Computed values

Formula, Case, Method, Remark, Result
antiparallel PtS2/HfS2 heterobilayer with AbC BaC stacking (PtS2 on top), "site order bottom to top, uppercase = anion, coherently strained layers", rev-vdW-DF2, not checked against measurements, valence band maximum relative to the vacuum above -6.418 eV; conduction band minimum relative to the vacuum above -5.599 eV
"trimethyl(pyrrolidino)silane adsorbed on Ru(0001), with a quarter layer of O in hcp hollows (2×2)", "non-dissociative adsorption, θ = 0.99 nm⁻²", r2SCAN+rVV10, not checked against measurements, adsorption energy (negative if bound) -1.44 eV
gaseous Sn(OH)3, name: trihydroxotin, binary-encounter-Bethe (BEB) theory on Hartree-Fock orbitals with an ωB97M-V threshold, not checked against measurements, total electron-impact ionization cross section at 70 eV 8.34 Å²; total electron-impact ionization cross section at 100 eV 8.41 Å²; total electron-impact ionization cross section at 200 eV 7.05 Å²; total electron-impact ionization cross section at 500 eV 4.33 Å²; total electron-impact ionization cross section at 1000 eV 2.67 Å²
"α-quartz SiO2(0001) with 9.7 geminal silanols per nm², after replacing 6.3 OH per nm² by F", 1.44 nm² cell, r2SCAN+rVV10, from a provisional projection, mean F-Si ICOHP (added F bonded to 1 Si) -9.09 eV; mean F-Si bond order ICOBI (added F bonded to 1 Si) 0.68
hydrogen-terminated silicon (111) with one Si-H bond per top-layer atom, "etch step (*Si)GeH2Cl → *SiH + GeHCl(g) (GeHCl leaving), computational cell spanning 1.15 nm² in the surface plane", r2SCAN+rVV10, the saddle covers only part of the step, zero-point correction to the activation barrier -0.07 eV
Ni3Sn-type Rh3Mo, -, r2SCAN+SOC + Boltzmann transport, the same calculation in r2SCAN missed its lab check, "electron mean free path at 295 K, as ρλ over the phonon-limited resistivity (along a) 4.82 nm; electron mean free path at 295 K, as ρλ over the phonon-limited resistivity (along c) 3.89 nm; current-weighted electron mean free path at 295 K (along a) 6.46 nm; current-weighted electron mean free path at 295 K (along c) 5.36 nm"
InGaZnO4 in the amorphous phase, "Ga atom (bonded to 4 O; 2.80 Å from the defect) at interstitial H (charge +1; as a hydroxyl; nearest metals Ga at 2.4 Å, In at 2.6 Å, Ga at 2.8 Å, Ga at 2.9 Å and Zn at 3.0 Å)", LAK on r2SCAN geometries, such values missed their lab check; a learned potential made the glass; includes a lasting rearrangement of the glass, quadrupole coupling C_Q of ⁷¹Ga 22.2 MHz
an isolated pair of neutral Nb and Te atoms, "lowest electronic state found, relative to the separate atoms", scalar-relativistic ωB97M-V, not checked against measurements, interaction energy (1.4 Å apart) 52.97 eV; interaction energy (1.5 Å apart) 34.86 eV; interaction energy (1.6 Å apart) 22.38 eV; interaction energy (1.8 Å apart) 7.391 eV; interaction energy (2 Å apart) 0.412 eV; interaction energy (2.2 Å apart) -2.524 eV
"GaN (wurtzite), Ca content 8.33% and Hf content 8.33% of cation sites", "stress-free, Ga40Ca4Hf4N48 SQS supercell, one configuration, monodomain", PBEsol, not checked against measurements, elastic constant C11 283 GPa; elastic constant C12 127 GPa; elastic constant C13 104 GPa; elastic constant C33 283 GPa; elastic constant C44 75 GPa
"vacancy-compensated Sc-doped Pca2₁ Hf0.5Zr0.5O2, Sc on 12.5% of cation sites and vacancies on 3.12% of O sites", "fully relaxed (zero stress), one Hf14Zr14Sc4O62 SQS realization, single ferroelectric domain, Voigt axes 1 ∥ long lattice vector and 3 ∥ P counted from fluorite", r2SCAN+rVV10, -, clamped-ion elastic constant C33 444 GPa
the gas-phase reaction BH2I → BH2 + I, -, a collision-limit estimate on PBE0-D3(BJ) with Lindemann falloff, not checked against measurements, "log10 of an upper bound on the rate constant in s⁻¹ (300 °C, in 100 Pa of N2) -21.0"
NbO(NH2)⁺ + NH2 + 2e⁻ channel in electron ionization of gas-phase NbO(NH2)2, -, CCSD(T)//ωB97X-D3(BJ), not checked against measurements; some of this molecule's thresholds have a large triples correction, thermochemical threshold energy at 0 K 11.38 eV